cubic Pu4BiSb3 (Pm-3m)
functional: hybrid DFT (HSE06)
remark: doubtful: it includes the strain energy of another functional's geometry
alloy formation enthalpy from the Fm-3m parent compounds PuBi and PuSb: -178.5 meV/atom

MgHg2Zn2Te5 (Imm2), (100) surface, 8.9 Å film
functional: DFT (PBEsol)
surface energy: 0.25 J/m^2